Simulation summary

SrZrO2Se (P4mm, No. 99) was studied in r2SCAN, where its volume equals 19.6 Å³/atom.